At the linear response in PBEsol level, TaNbB4 (space group P6/mmm) shows an electron-phonon coupling λ of 0.75.
According to linear response in PBEsol, ordered La$_3$In$_{0.5}$Al$_{0.5}$ (space group P4/mmm, #123) has an electron-phonon coupling λ of 1.69.
At the linear response in PBEsol level, NiAs-type TiAs shows an electron-phonon coupling λ of 0.34.
According to linear response in PBEsol, Y$_2$HfN$_3$ (space group Immm, #71) has an electron-phonon coupling λ of 0.37.
According to linear response in PBEsol, BaLaCu2Sb2 (space group P-3m1) has an electron-phonon coupling λ of 0.38.
At the linear response in PBEsol level, Li$_2$TlIn (space group Fm$\bar{3}$m, #225) shows an electron-phonon coupling λ of 0.69.
At the linear response in r²SCAN level, Ti$_2$NbN$_3$ (space group P6$_3$/mmc, #194) shows an electron-phonon coupling λ of 0.56.
According to linear response in PBEsol, Ir$_4$GaGe$_3$ (space group Pm, #6) has an electron-phonon coupling λ of 0.57.